Calculated properties

- aqueous cleavage of the Ge-H bond of GeH(GeH3)2-H (a cluster model of germanium) by water (helped by ethylenediamine), explicit solvation by 3 further H2O, 1 mol dm⁻³ etchant, direct mechanism involving no adduct, as an alternative to the lowest route found: LC-ωPBE-D3(BJ)/SMD//B3LYP-D4 (remark: this method missed its lab check; ωB97M-V's barriers for Ge and SiGe are far above those from measured etch rates) Gibbs energy barrier at 25 °C (largest rise from the reactants or any minimum reached first) 156.7 kJ/mol
- HF-mediated Si–N bond cleavage in the Si(NHSiH3)2(OH)-NHSiH3 cluster model of SiN_x in water, explicit solvation by 3 further H2O, 1 mol dm⁻³ etchant, by an associative mechanism: r2SCAN-D4/SMD//B3LYP-D4 (remark: this method missed its lab check; ωB97M-V's Si-N barriers are far below those from measured etch rates) Gibbs energy barrier at 25 °C (largest rise from the reactants or any minimum reached first) 44.8 kJ/mol, log10 of the Eyring rate per bond in s⁻¹ (25 °C, 1 mol/L of etchant) 5.0
- Ge-Ge bond cleavage in Ge(OH)3-GeH3 (a cluster model of germanium) by HF2⁻ in aqueous solution, microsolvated by 3 extra waters, 1 mol/L etchant, associative route, not the most favorable path found: ωB97M-V/C-PCM//B3LYP-D4 (remark: this method missed its lab check; ωB97M-V's barriers for Ge and SiGe are far above those from measured etch rates) Gibbs energy barrier at 25 °C (largest rise from the reactants or any minimum reached first) 125.9 kJ/mol
- the aqueous cleavage of the Si-O bond of Si(OH)3-OGa(OH)2(H2O) (a cluster model of a silicate of Ga) by acid hydrolysis with H3O⁺, 3 further explicit waters, etchant at 1 mol/L, associative path: LC-ωPBE-D3(BJ)/SMD//B3LYP-D4 (remark: this method missed its lab check; the metal has fewer neighbors than in many solids, so may react far more easily than its film; the metal may hold too few waters; forms with a further bridge, which can be much lower, were left out) Gibbs energy barrier at 25 °C (largest rise from the reactants or any minimum reached first) 58.7 kJ/mol, log10 of the Eyring rate per bond in s⁻¹ (25 °C, 1 mol/L of etchant) 2.5
- Si–N bond cleavage in Si(NH2)2(OH)-N(SiH3)2 (silicon nitride cluster model) via acid hydrolysis with aqueous H3O⁺, explicit solvation by 3 further H2O, 1 mol dm⁻³ etchant, by an associative mechanism: r2SCAN-D4/SMD//B3LYP-D4 (remark: this method missed its lab check; probably overstates the barrier, as another protonated group would leave first; ωB97M-V's Si-N barriers are far below those from measured etch rates) Gibbs energy barrier at 25 °C (largest rise from the reactants or any minimum reached first) 61.0 kJ/mol, log10 of the Eyring rate per bond in s⁻¹ (25 °C, 1 mol/L of etchant) 2.1
- the aqueous cleavage of the Hf-O bond of HfF3-OSi(OH)3 (a cluster model of a silicate of Hf) by F⁻, 3 further explicit waters, etchant at 1 mol/L, a path on which the metal first binds the new group: ωB97M-V/C-PCM//B3LYP-D4 (remark: this method missed its lab check; rough, as its top isn't a saddle; the metal has fewer neighbors than in many solids, so may react far more easily than its film; the metal may hold too few waters; ωB97M-V's barriers on metals are below measured ones; forms with a further bridge, which can be much lower, were left out) Gibbs energy barrier at 25 °C (largest rise from the reactants or any minimum reached first) 81.2 kJ/mol, log10 of the Eyring rate per bond in s⁻¹ (25 °C, 1 mol/L of etchant) -1.4
- acetic acid-induced Si–O scission in Si(OH)F2-OSiH3 (a cluster mimicking SiO2) in aqueous medium, microsolvated by 3 extra waters, 1 mol/L etchant, associative route, not the most favorable path found: PBE0-D3(BJ)/SMD//B3LYP-D4 (remark: this method missed its lab check) Gibbs energy barrier at 25 °C (largest rise from the reactants or any minimum reached first) 78.4 kJ/mol
- the aqueous cleavage of the Si-O bond of SiH2(SiH3)-OH (a cluster model of silicon) by H3PO4, 3 further explicit waters, etchant at 1 mol/L, associative path: LC-ωPBE-D3(BJ)/SMD//B3LYP-D4 (remark: this method missed its lab check) Gibbs energy barrier at 25 °C (largest rise from the reactants or any minimum reached first) 49.5 kJ/mol, log10 of the Eyring rate per bond in s⁻¹ (25 °C, 1 mol/L of etchant) 4.1
- the aqueous cleavage of the Si-Si bond of SiH3-SiH3 (a cluster model of silicon) by H3PO4, 3 further explicit waters, etchant at 1 mol/L, direct path with no adduct: ωB97M-V/C-PCM//B3LYP-D4 (remark: this method missed its lab check) Gibbs energy barrier at 25 °C (largest rise from the reactants or any minimum reached first) 136.8 kJ/mol, log10 of the Eyring rate per bond in s⁻¹ (25 °C, 1 mol/L of etchant) -11.2
- Ge–Ge bond-breaking reaction between OH⁻ and Ge(SiH3)2(OH)-GeH3, a cluster model for SiGe, in water, explicit solvation by 3 further H2O, 1 mol dm⁻³ etchant, by an associative mechanism: PBE0-D3(BJ)/SMD//B3LYP-D4 (remark: this method missed its lab check; ωB97M-V's barriers for Ge and SiGe are far above those from measured etch rates) Gibbs energy barrier at 25 °C (largest rise from the reactants or any minimum reached first) 93.1 kJ/mol, log10 of the Eyring rate per bond in s⁻¹ (25 °C, 1 mol/L of etchant) -3.5
- the aqueous cleavage of the Ge-H bond of Ge(SiH3)(OH)2-H (a cluster model of SiGe) by OH⁻, 3 further explicit waters, etchant at 1 mol/L, an alternative to the lowest path found, associative path: LC-ωPBE-D3(BJ)/SMD//B3LYP-D4 (remark: this method missed its lab check; ωB97M-V's barriers for Ge and SiGe are far above those from measured etch rates) Gibbs energy barrier at 25 °C (largest rise from the reactants or any minimum reached first) 103.9 kJ/mol
- rupture of the Si–N linkage of Si(NH2)3–NHSiF3 (a molecular model of silicon nitride) on reaction with the F⁻ ion in water, explicit solvation by 3 further H2O, 1 mol dm⁻³ etchant, by an associative mechanism: ωB97M-V/SMD//B3LYP-D4 (remark: this method missed its lab check; ωB97M-V's Si-N barriers are far below those from measured etch rates) Gibbs energy barrier at 25 °C (largest rise from the reactants or any minimum reached first) 79.1 kJ/mol, log10 of the Eyring rate per bond in s⁻¹ (25 °C, 1 mol/L of etchant) -1.1, log10 of the second-order Eyring rate constant per bond in L mol⁻¹ s⁻¹ (25 °C, dilute limit) -1.1
- aqueous reaction in which NH3 breaks the Ge-Ge bond of the Ge model cluster GeH2(GeH3)-GeH3, adduct-free direct pathway, 1 M etchant, 3 added explicit waters: r2SCAN-D4/SMD//B3LYP-D4 (remark: this method missed its lab check; ωB97M-V's barriers for Ge and SiGe are far above those from measured etch rates) Gibbs energy barrier at 25 °C (largest rise from the reactants or any minimum reached first) 147.7 kJ/mol, log10 of the Eyring rate per bond in s⁻¹ (25 °C, 1 mol/L of etchant) -13.1
- aqueous cleavage of the Si-N bond of Si(SiH3)(NH2)2-NHSiH3 (a cluster model of silicon-rich nitride) by acid hydrolysis with H3O⁺, microsolvated by 3 extra waters, 1 mol/L etchant, associative route, not the most favorable path found: ωB97M-V/SMD//B3LYP-D4 (remark: this method missed its lab check; ωB97M-V's Si-N barriers are far below those from measured etch rates) Gibbs energy barrier at 25 °C (largest rise from the reactants or any minimum reached first) 77.3 kJ/mol
- Si–N bond cleavage in Si(NHSiH3)2F-NHSiH3 (silicon nitride cluster model) via acid hydrolysis with aqueous H3O⁺, explicit solvation by 3 further H2O, 1 mol dm⁻³ etchant, by an associative mechanism: LC-ωPBE-D3(BJ)/SMD//B3LYP-D4 (remark: this method missed its lab check; ωB97M-V's Si-N barriers are far below those from measured etch rates) Gibbs energy barrier at 25 °C (largest rise from the reactants or any minimum reached first) 50.2 kJ/mol, log10 of the Eyring rate per bond in s⁻¹ (25 °C, 1 mol/L of etchant) 4.0
- the aqueous cleavage of the Si-N bond of Si(OH)3-NH2 (a cluster model of silicon nitride) by water (helped by acetic acid), 3 further explicit waters, etchant at 1 mol/L, an alternative to the lowest path found, associative path: r2SCAN-D4/SMD//B3LYP-D4 (remark: this method missed its lab check; ωB97M-V's Si-N barriers are far below those from measured etch rates) Gibbs energy barrier at 25 °C (largest rise from the reactants or any minimum reached first) 16.6 kJ/mol
- aqueous cleavage of the Si-O bond of Si(OH)3-OB(OH)3⁻ (a cluster model of borosilicate glass) by water, microsolvated by 3 additional waters, in pure water, associative channel: LC-ωPBE-D3(BJ)/SMD//B3LYP-D4 (remark: this method missed its lab check) Gibbs energy barrier at 25 °C (largest rise from the reactants or any minimum reached first) 101.4 kJ/mol, log10 of the Eyring rate per bond in s⁻¹ (25 °C, in pure water) -5.0
- the aqueous cleavage of the Si-O bond of Si(OH)3-OSiH3 (a cluster model of SiO2) by water, 1 further explicit water, in pure water, an alternative to the lowest path found, associative path: r2SCAN-D4/SMD//B3LYP-D4 (remark: this method missed its lab check) Gibbs energy barrier at 25 °C (largest rise from the reactants or any minimum reached first) 104.5 kJ/mol
- Si–Si bond-breaking reaction between HF2⁻ and SiH(GeH3)2-SiH3, a cluster model for SiGe, in water, extra explicit H2O: 3, etchant: 1 M, path: second alternative to the lowest found, mechanism: associative: LC-ωPBE-D3(BJ)/SMD//B3LYP-D4 (remark: this method missed its lab check) Gibbs energy barrier at 25 °C (largest rise from the reactants or any minimum reached first) 138.2 kJ/mol
- breaking of the silicon-silicon bond in Si(OH)3-SiH3 (a molecular model of silicon) by HCl under aqueous conditions, 3 additional explicit water molecules, 1 M preassociated etchant, direct pathway without adduct formation: ωB97M-V/C-PCM//B3LYP-D4 (remark: this method missed its lab check) Gibbs energy barrier at 25 °C (largest rise from the reactants or any minimum reached first) 126.3 kJ/mol, log10 of the Eyring rate per bond in s⁻¹ (25 °C, 1 mol/L of preassociated etchant) -9.3
- aqueous cleavage of the Si-Si bond of SiF-Si across the dimer of a nine-atom cage cut from Si(100) and capped with H (a cluster model of silicon) by HF, explicit solvation by 3 further H2O, 1 mol dm⁻³ etchant, by an associative mechanism: PBE0-D3(BJ)/SMD//B3LYP-D4 (remark: this method missed its lab check) Gibbs energy barrier at 25 °C (largest rise from the reactants or any minimum reached first) 74.3 kJ/mol, log10 of the Eyring rate per bond in s⁻¹ (25 °C, 1 mol/L of etchant) -0.2
- Hf–O bond-breaking reaction of Hf(OH)3-OHf(OH)3 (HfO2 cluster model) in water with NH2OH as the O-nucleophile, 3 extra explicit H2O, [etchant] = 1 M, incoming ligand coordinates to the metal first: r2SCAN-D4/SMD//B3LYP-D4 (remark: this method missed its lab check; the metal has fewer neighbors than in many solids, so may react far more easily than its film; the metal may hold too few waters; ωB97M-V's barriers on metals are below measured ones; forms with a further bridge, which can be much lower, were left out) Gibbs energy barrier at 25 °C (largest rise from the reactants or any minimum reached first, even off the path) 64.0 kJ/mol, log10 of the Eyring rate per bond in s⁻¹ (25 °C, 1 mol/L of etchant) 1.6
- the aqueous cleavage of the Si-N bond of Si(CH3)(OH)2-NHSiH3 (a cluster model of SiCN) by HF with H3O⁺, 3 further explicit waters, etchant at 1 mol/L, its parts already together, associative path: LC-ωPBE-D3(BJ)/SMD//B3LYP-D4 (remark: this method missed its lab check; ωB97M-V's Si-N barriers are far below those from measured etch rates) Gibbs energy barrier at 25 °C (largest rise from the reactants or any minimum reached first) 23.8 kJ/mol, log10 of the Eyring rate per bond in s⁻¹ (25 °C, 1 mol/L of preassociated etchant) 8.6
- cleavage of the Si–Ge bond by aqueous OH⁻ in the Si(GeH3)3-GeH3 cluster model of SiGe, explicit solvation by 3 further H2O, 1 mol dm⁻³ etchant, direct mechanism involving no adduct, as an alternative to the lowest route found: ωB97M-V/C-PCM//B3LYP-D4 (remark: this method missed its lab check; ωB97M-V's barriers for Ge and SiGe are far above those from measured etch rates) Gibbs energy barrier at 25 °C (largest rise from the reactants or any minimum reached first) 60.2 kJ/mol